DFT results

According to r2SCAN+rVV10, a freestanding (011)-oriented HfO2 thin film 8 cation layers thick, cut from the ferroelectric orthorhombic Pca2_1 phase (polarization along c, per 37 Å² cell: 2 H2O on each side, 1 H⁺ removed from the positive side and added to the negative side) (remark: not checked against measurements; rough, as the bare film leaves this phase) has a reaction energy per cell of the bare film taking up H2O (negative when exothermic) of -6.349 eV.
According to PBEsol on r2SCAN+rVV10 geometries, a freestanding (101)-oriented Hf0.5Zr0.5O2 thin film 8 cation layers thick, cut from the ferroelectric orthorhombic Pca2_1 phase (polar axis c, Hf and Zr in alternate planes, at -1.5% biaxial strain, with 1 × (OH⁻ added on the positive face and H⁺ added on the negative face) per 36 Å² cell) (remark: not checked against measurements; rough, as the bare film leaves this phase) has a reaction energy relative to the bare film per pair of charges added to the surfaces, with uptake of H2O (negative if favorable) of -3.083 eV.
According to r2SCAN on r2SCAN+rVV10 geometries, a freestanding (001)-oriented ZrO2 thin film 6 cation layers thick, cut from the ferroelectric orthorhombic Pca2_1 phase (polar along c, each face with 2 NH in place of 2 O per 27 Å² surface cell, polarity labels refer to the as-cut slab) (remark: not checked against measurements; the film left that phase as it relaxed, and what it became depends on the search; rough, as the bare film leaves this phase) has an E_sub per O replaced by NH (referenced to the clean slab, NH3 consumed, H2O formed, negative if favored) of 1.082 eV.